First-principles data

gallium nitride (GaN), beryllium substituting for gallium adjacent to beryllium substituting for gallium, charge -1, spin 1/2, about Cs symmetry, nucleus: N with 1 Be at 1.77 Å and 2 Ga at 1.94 Å, with the most spin
functional: HSE06
isotropic ¹⁴N hyperfine coupling a: 27.2 MHz
axial ¹⁴N hyperfine coupling b (A∥ = a + 2b): 37.3 MHz
quadrupole coupling eQVzz/h of ¹⁴N: 4.80 MHz
field-gradient asymmetry η: 0.24
net spin on the atom (in its Voronoi cell): 0.820 electrons
net s spin on the atom (in its PAW sphere): 0.020 electrons

aluminum nitride (AlN), hafnium substituting for aluminum adjacent to an aluminum vacancy, charge 0, spin 1, about Cs symmetry, nucleus: N with 4 Al at 1.89 to 1.90 Å, 2.9 Å from the atom with the most spin, mean of 2 alike
functional: DD-PBE0 on HSE06 geometries
isotropic ¹⁴N hyperfine coupling a: 2.00 MHz
axial ¹⁴N hyperfine coupling b (A∥ = a + 2b): 1.12 MHz
quadrupole coupling eQVzz/h of ¹⁴N: 0.03 MHz
net spin on the atom (in its Voronoi cell): 0.037 electrons

c-boron nitride, carbon substituting for boron adjacent to carbon substituting for nitrogen, charge +1, spin 1/2, about Cs symmetry, nucleus: N with 4 B at 1.55 to 1.59 Å, 2.52 Å from the atom with the most spin, mean of 2 alike
functional: PBEsol on HSE06 geometries
isotropic ¹⁴N hyperfine coupling a: 2.89 MHz
axial ¹⁴N hyperfine coupling b (A∥ = a + 2b): 2.77 MHz
quadrupole coupling eQVzz/h of ¹⁴N: 0.27 MHz
net spin on the atom (in its Voronoi cell): 0.044 electrons

β-silicon nitride (space group P6_3/m, hexagonal), hafnium substituting for silicon adjacent to a nitrogen vacancy, charge 0, spin 1/2, on the N site with 3 Si at a mean 1.73 Å, about Cs symmetry, nucleus: N with 3 Si at 1.72 to 1.75 Å, 3.52 Å from the atom with the most spin, mean of 2 alike
functional: HSE06
isotropic ¹⁴N hyperfine coupling a: 11.9 MHz
axial ¹⁴N hyperfine coupling b (A∥ = a + 2b): 2.17 MHz
quadrupole coupling eQVzz/h of ¹⁴N: -2.24 MHz
field-gradient asymmetry η: 0.11
net spin on the atom (in its Voronoi cell): 0.042 electrons
net s spin on the atom (in its PAW sphere): 0.004 electrons